First-principles data

Formula & Symmetry & Functional & Computed lowest direct G₀W₀ quasiparticle gap including SOC [eV] & Smallest vertical gap minus band gap by single-shot GW including spin-orbit effects [eV] \\
\hline
orthorhombic KIF$_5$(HF$_2$) & Amm2 & G0W0@r2SCAN (with r2SCAN's spin-orbit coupling added) & 8.50 & 0.38 \\
Bi2O2S & Pnnm & G0W0@r2SCAN (with r2SCAN's spin-orbit coupling added) & 1.75 & 0.43 \\
triclinic Lu$_2$Te$_5$O$_{13}$ & P$\bar{1}$ & G0W0@r2SCAN (with r2SCAN's spin-orbit coupling added) & 4.95 & 0.12 \\
Ni2In-type SrF$_2$ & P6$_3$/mmc & G0W0@r2SCAN (with r2SCAN's spin-orbit coupling added) & 10.28 & 0.00 \\
orthorhombic ordered CoI$_{0.5}$Br$_{2.5}$ & Fdd2 & G0W0@r2SCAN (with r2SCAN's spin-orbit coupling added) & 1.82 & 0.11 \\
B2 CsI & - & G0W0@r2SCAN (with r2SCAN's spin-orbit coupling added) & 6.09 & 0.00 \\
zinc blende ZnSe & - & G0W0@r2SCAN (with r2SCAN's spin-orbit coupling added) & 2.65 & 0.00 \\
rhombohedral NaHfON & R3m & G0W0@r2SCAN (with r2SCAN's spin-orbit coupling added) & 5.54 & 0.37 \\
CsRb4F5 & R-3m & G0W0@r2SCAN (with r2SCAN's spin-orbit coupling added) & 9.74 & 0.25 \\
monoclinic LuMg$_2$NbN$_4$ & C2/c & G0W0@r2SCAN (with r2SCAN's spin-orbit coupling added) & 2.12 & 0.13 \\
tetragonal ordered Ba$_{0.5}$Sr$_{0.5}$Au$_2$O$_2$ & I$\bar{4}$m2 & G0W0@r2SCAN (with r2SCAN's spin-orbit coupling added) & 2.19 & 0.00 \\
Tl3Mg2F7 & Cmmm & G0W0@r2SCAN (with r2SCAN's spin-orbit coupling added) & 5.63 & 0.00 \\
tetragonal SrZnCl$_4$ & I4$_1$/a & G0W0@r2SCAN (with r2SCAN's spin-orbit coupling added) & 7.49 & 0.00 \\
B2 RbF & - & G0W0@r2SCAN (with r2SCAN's spin-orbit coupling added) & 10.75 & 0.00 \\
orthorhombic CdZn$_2$Se$_3$ & Cmc2$_1$ & G0W0@r2SCAN (with r2SCAN's spin-orbit coupling added) & 2.27 & 0.00 \\
wurtz-kesterite Li$_2$ZnSnSe$_4$ & - & G0W0@r2SCAN (with r2SCAN's spin-orbit coupling added) & 3.03 & 0.00 \\